aniline adsorbed on aminated monoclinic HfO2(001), with 3.8 bridging NH2 and 3.8 bridging OH per nm², 0.95 intact molecules per nm² by r2SCAN+rVV10 (remark: not checked against measurements; the surface is metastable, as it has a lower form) -> electronic adsorption energy ΔE_ads, exothermic negative -1.02 eV
CHCCHCO adsorbed on Ru(10-11) by r2SCAN+rVV10//rev-vdW-DF2 (remark: the same calculation in rev-vdW-DF2 missed its lab check) -> adsorbate binding energy (negative = attractive) -5.79 eV, formation energy relative to CH4(g), H2O(g) and H2(g) 3.70 eV
atomic chlorine on the bare ZrN(100) surface, 0.73 adsorbates per nm² by r2SCAN+rVV10 (remark: this method missed its lab check; the program warned about an electronic state) -> electronic adsorption energy ΔE_ads, exothermic negative -4.91 eV, adsorption energy E_ads, with ½ E(Cl2) as the adsorbate reference -3.60 eV
SiBr4 adsorbed on Si-terminated Mo3Si(110) by r2SCAN+rVV10//rev-vdW-DF2 (remark: the same calculation in rev-vdW-DF2 missed its lab check) -> adsorbate binding energy (negative = attractive) -0.67 eV, formation energy relative to HBr(g), SiH4(g) and H2(g) -3.80 eV